r2SCAN+rVV10 run on amorphous Ta50Ti30Nb20 oxide (remark: a learned potential made the glass) finished: ρ = 5.821 g cm⁻³, Young's modulus (Y) = 84.4 GPa, average number of nearest neighbors per cation = 5.53, average bond length = 1.944 Å, ΔE_form = -3.05 eV atom⁻¹
r2SCAN+rVV10 run on amorphous Ge0.36Te0.5Se0.14 (remark: a learned potential made the glass) finished: ρ = 5.174 g cm⁻³, Young's modulus (Y) = 20.3 GPa, mean number of nearest neighbours = 2.74, average bond length = 2.606 Å, ΔE_form = 0.00342 eV atom⁻¹
r2SCAN+rVV10 run on amorphous Ge30P10S40Se20 (remark: a learned potential made the glass) finished: ρ = 3.316 g cm⁻³, Young's modulus (Y) = 23.9 GPa, mean number of nearest neighbours = 2.68, average bond length = 2.281 Å, ΔE_form = -0.204 eV atom⁻¹
r2SCAN+rVV10 run on amorphous Si0.63Y0.37O1.81 (remark: a learned potential made the glass) finished: ρ = 3.448 g cm⁻³, Young's modulus (Y) = 77.9 GPa, average number of nearest neighbors per cation = 4.91, average bond length = 1.962 Å, ΔE_form = -3.29 eV atom⁻¹
r2SCAN+rVV10 run on amorphous Zr0.67Ti0.33O2 (remark: a learned potential made the glass) finished: ρ = 5.027 g cm⁻³, Young's modulus (Y) = 135 GPa, average number of nearest neighbors per cation = 6.27, average bond length = 2.077 Å, ΔE_form = -3.54 eV atom⁻¹
r2SCAN+rVV10 run on amorphous Si0.4Al0.3Y0.3O1.7 (remark: a learned potential made the glass) finished: ρ = 3.557 g cm⁻³, Young's modulus (Y) = 100 GPa, average number of nearest neighbors per cation = 4.92, average bond length = 1.960 Å, ΔE_form = -3.32 eV atom⁻¹
DFT (r2SCAN) run on La0.44Ca0.3Ti0.26 glass (remark: a learned potential made the glass) finished: ρ = 4.217 g cm⁻³, mean number of nearest neighbours = 12.0, average bond length = 3.591 Å, ΔE_form = 0.211 eV atom⁻¹
DFT (r2SCAN) run on amorphous Mo0.45W0.05Si0.1B0.4 (remark: a learned potential made the glass) finished: ρ = 8.478 g cm⁻³, mean number of nearest neighbours = 10.9, average bond length = 2.531 Å, ΔE_form = -0.106 eV atom⁻¹
r2SCAN+rVV10 run on amorphous Ta0.5Ti0.42Nb0.08O2.29 (remark: a learned potential made the glass) finished: ρ = 5.963 g cm⁻³, Young's modulus (Y) = 95.0 GPa, average number of nearest neighbors per cation = 5.58, average bond length = 1.943 Å, ΔE_form = -3.10 eV atom⁻¹
r2SCAN+rVV10 run on amorphous Si78B22 oxynitride with 78% N (remark: a learned potential made the glass) finished: ρ = 2.834 g cm⁻³, Young's modulus (Y) = 212 GPa, average number of nearest neighbors per cation = 3.80, average bond length = 1.674 Å, ΔE_form = -1.37 eV atom⁻¹
a learned potential run on amorphous As0.54Te0.46 finished: ρ = 5.284 g cm⁻³, number density of atoms = 32.09 atoms/nm³, mean number of nearest neighbours per atom = 2.663
r2SCAN+rVV10 run on amorphous Si52Al29Y19 oxide (remark: a learned potential made the glass) finished: ρ = 3.135 g cm⁻³, Young's modulus (Y) = 92.4 GPa, average number of nearest neighbors per cation = 4.60, average bond length = 1.872 Å, ΔE_form = -3.20 eV atom⁻¹
r2SCAN+rVV10 run on amorphous Ta0.5Nb0.25Ti0.25O2.38 (remark: a learned potential made the glass) finished: ρ = 5.849 g cm⁻³, Young's modulus (Y) = 82.4 GPa, average number of nearest neighbors per cation = 5.59, average bond length = 1.945 Å, ΔE_form = -3.03 eV atom⁻¹
a learned potential run on amorphous Si41.5Al40.5Mg18 oxide finished: ρ = 2.579 g cm⁻³, number density of atoms = 76.94 atoms/nm³, coordination number averaged over all cations = 4.251
r2SCAN+rVV10 run on amorphous Ti0.83Al0.17O1.92 (remark: a learned potential made the glass) finished: ρ = 3.829 g cm⁻³, Young's modulus (Y) = 135 GPa, average number of nearest neighbors per cation = 5.52, average bond length = 1.925 Å, ΔE_form = -3.28 eV atom⁻¹
a learned potential run on amorphous As0.27Sb0.18Te0.451Se0.099 finished: ρ = 5.509 g cm⁻³, number density of atoms = 30.86 atoms/nm³, mean number of nearest neighbours per atom = 2.733
r2SCAN+rVV10 run on amorphous Si90Ca10 oxynitride with 15% N (remark: a learned potential made the glass) finished: ρ = 2.538 g cm⁻³, Young's modulus (Y) = 86.9 GPa, average number of nearest neighbors per cation = 4.19, average bond length = 1.765 Å, ΔE_form = -2.66 eV atom⁻¹
r2SCAN+rVV10 run on amorphous B0.7Si0.3O1.65 (remark: a learned potential made the glass) finished: ρ = 1.956 g cm⁻³, Young's modulus (Y) = 32.4 GPa, average number of nearest neighbors per cation = 3.30, average bond length = 1.458 Å, ΔE_form = -2.66 eV atom⁻¹
DFT (r2SCAN) run on amorphous Zr73Ca19Co8 (remark: a learned potential made the glass) finished: ρ = 5.205 g cm⁻³, mean number of nearest neighbours = 12.0, average bond length = 3.255 Å, ΔE_form = 0.168 eV atom⁻¹
r2SCAN+rVV10 run on amorphous Zr50Pb40Ti10 oxide (remark: a learned potential made the glass) finished: ρ = 6.690 g cm⁻³, Young's modulus (Y) = 72.3 GPa, average number of nearest neighbors per cation = 5.72, average bond length = 2.226 Å, ΔE_form = -2.86 eV atom⁻¹
r2SCAN+rVV10 run on amorphous Si69Y17La14 oxide (remark: a learned potential made the glass) finished: ρ = 3.462 g cm⁻³, Young's modulus (Y) = 77.1 GPa, average number of nearest neighbors per cation = 4.78, average bond length = 1.953 Å, ΔE_form = -3.23 eV atom⁻¹
r2SCAN+rVV10 run on amorphous Zn71Si19Sn10 oxide (remark: a learned potential made the glass) finished: ρ = 4.988 g cm⁻³, Young's modulus (Y) = 91.8 GPa, average number of nearest neighbors per cation = 4.34, average bond length = 1.934 Å, ΔE_form = -1.94 eV atom⁻¹
r2SCAN+rVV10 run on amorphous As0.25Sb0.05Te0.45Se0.25 (remark: a learned potential made the glass) finished: ρ = 5.185 g cm⁻³, Young's modulus (Y) = 17.0 GPa, mean number of nearest neighbours = 2.37, average bond length = 2.623 Å, ΔE_form = 0.0463 eV atom⁻¹
r2SCAN+rVV10 run on amorphous Zn0.35Si0.3W0.2Ga0.15O1.78 (remark: a learned potential made the glass) finished: ρ = 4.569 g cm⁻³, Young's modulus (Y) = 55.8 GPa, average number of nearest neighbors per cation = 4.29, average bond length = 1.827 Å, ΔE_form = -2.25 eV atom⁻¹